SrAu₂Ga in P6₃/mmc, No. 194 by r2SCAN+SOC -> density of states within about 0.2 eV of the Fermi energy 0.428 states/eV per atom
TaPdNiTe₃ in P2₁/m, No. 11, 2D slab, 2 layers by r²SCAN -> density of states within about 0.2 eV of the Fermi energy 0.342 states/eV per atom
Mg₂Pd₃Sb in P-3m1, No. 164, (11-20) face, 6.8 Å film by PBEsol -> density of states within about 0.2 eV of the Fermi energy 0.537 states/eV per atom
Ir₄Cu in I4/m, No. 87 by r2SCAN+SOC -> density of states within about 0.2 eV of the Fermi energy 0.875 states/eV per atom
Hf₃Ti₂In, (010)-oriented film, about 13 Å thick ({110} on the underlying tetragonal axes), with Al for the outermost Ti by HSE06 -> density of states within about 0.2 eV of the Fermi energy 0.953 states/eV per atom
Ti2Rh3Cu in P-3m1, (10-10) surface, 7.4 Å film by r²SCAN -> density of states within about 0.2 eV of the Fermi energy 0.735 states/eV per atom
Ti2Al in P63/mmc, (10-10) surface, 7.8 Å film by LDA -> density of states within about 0.2 eV of the Fermi energy 1.667 states/eV per atom
AgGa₃Al in P6₃mc, No. 186, (10-10) face, 5.1 Å film by PBEsol (remark: doubtful) -> density of states within about 0.2 eV of the Fermi energy 0.346 states/eV per atom
Ni₂Si in P4/nmm, No. 129 by MS1 -> density of states within about 0.2 eV of the Fermi energy 0.225 states/eV per atom
MgAgF4 in P21/c, (001) surface, 10.8 Å film by LDA -> density of states within about 0.2 eV of the Fermi energy 0.663 states/eV per atom
Nb₂RhAl₃ in P6₃/mmc, No. 194, (10-10) face, 13.5 Å film by HSE06 -> density of states within about 0.2 eV of the Fermi energy 0.355 states/eV per atom
MgPtIn₄ in I4/mcm, No. 140, (100) face, 10.3 Å film by HSE06 (remark: doubtful) -> density of states within about 0.2 eV of the Fermi energy 0.484 states/eV per atom
Ag₃Cu, (0001)-oriented film, about 9 Å thick, with Mg for the outermost Ag by PBEsol -> density of states within about 0.2 eV of the Fermi energy 0.329 states/eV per atom
MgHf4In5 in P4/mmm by r²SCAN -> density of states within about 0.2 eV of the Fermi energy 0.468 states/eV per atom
BaPd2GeAs in I4/mmm, (100) surface, 8.8 Å film by r2SCAN+rVV10 -> density of states within about 0.2 eV of the Fermi energy 0.465 states/eV per atom
Cs2RbNbOF5 in I4mm, (100) surface, 6.6 Å film by r2SCAN+D3(BJ)-ATM (remark: doubtful: the average over energy may be far from the value at the Fermi level itself, and can even change the other way) -> density of states within about 0.2 eV of the Fermi energy 0.743 states/eV per atom
SrCrNiP2 in I-4m2 by HSE06 -> density of states within about 0.2 eV of the Fermi energy 0.380 states/eV per atom
Y₂SnC in R-3m, No. 166 by LDA -> density of states within about 0.2 eV of the Fermi energy 0.340 states/eV per atom, mean magnitude of the group velocity on the Fermi surface 5.652 10⁵ m/s
Co₅Pd in P4/mmm, No. 123, (110) face, 3.6 Å film by WC -> density of states within about 0.2 eV of the Fermi energy 1.133 states/eV per atom, spin polarization around the Fermi energy -76.49 %, maximum atom-resolved spin moment 1.906 μ_B
MoNi₂, (001)-oriented film, about 8 Å thick ({0001} on the underlying hexagonal axes), with Pt for the outermost Ni by WC -> density of states within about 0.2 eV of the Fermi energy 0.770 states/eV per atom
CaLaSi₂ in Cmcm, No. 63, (001) face, 16.4 Å film by PBEsol -> density of states within about 0.2 eV of the Fermi energy 0.548 states/eV per atom
Pt₂Au in I4/mmm, No. 139, (100) face, 4.2 Å film by r²SCAN -> density of states within about 0.2 eV of the Fermi energy 1.498 states/eV per atom
Sc₃Ru₂Ir in P4/mmm, No. 123, (110) face, 6.7 Å film by r²SCAN -> density of states within about 0.2 eV of the Fermi energy 0.868 states/eV per atom
Nb₂CuSi₂ in Immm, No. 71 by vdW-DF3-opt1 -> density of states within about 0.2 eV of the Fermi energy 0.460 states/eV per atom
ZrNi₅B₂ in Immm, No. 71, (100) face, 5.1 Å film by PBEsol -> density of states within about 0.2 eV of the Fermi energy 0.645 states/eV per atom
CoPtNi₃ in R3m, No. 160, (11-20) face, 3.9 Å film by HSE06 -> density of states within about 0.2 eV of the Fermi energy 0.250 states/eV per atom, spin polarization around the Fermi energy 1.83 %, maximum atom-resolved spin moment 2.258 μ_B
YbPdPb in P-62m, (10-10) surface, 20.3 Å film by HSE06 (remark: doubtful) -> density of states within about 0.2 eV of the Fermi energy 0.428 states/eV per atom
RhGe₄ in P3₁21, No. 152, (10-10) face, 8.9 Å film by r²SCAN -> density of states within about 0.2 eV of the Fermi energy 0.300 states/eV per atom
CsF2, (001) film, about 11 Å thick, with Br for the outermost F by LDA (remark: doubtful: the average over energy may be far from the value at the Fermi level itself, and can even change the other way) -> density of states within about 0.2 eV of the Fermi energy 1.265 states/eV per atom
TaIr₃ in R-3m, No. 166, (0001) face, 11.1 Å film by PBEsol -> density of states within about 0.2 eV of the Fermi energy 0.697 states/eV per atom
WRh₃ in P6₃/mmc, No. 194, (10-10) face, 14.1 Å film by HSE06 -> density of states within about 0.2 eV of the Fermi energy 0.579 states/eV per atom
CaMgIn in P4/nmm, (001) surface, 16.4 Å film by PBEsol (remark: doubtful) -> density of states within about 0.2 eV of the Fermi energy 0.571 states/eV per atom